DFT results

amorphous InGaZnO4 (cooled at 270 K/ps), Zn atom (bonded to 5 O; 3.07 Å from the defect) at an O vacancy holding one H (charge -1; as H on metal; the missing O was bonded to 2 In, 1 Ga and 1 Zn; nearest metals Zn at 1.8 Å, In at 1.8 Å, Ga at 1.9 Å, In at 2.7 Å and Ga at 3.3 Å); r2SCAN meta-GGA (remark: such values missed their lab check; a learned potential made the glass; it may ionize in a larger cell; metals trap two of the electrons, and in HSE06 such forms are almost never as stable as charge +1; includes a lasting rearrangement of the glass); quadrupole coupling C_Q of ⁶⁷Zn 10.8 MHz; field-gradient asymmetry η 0.81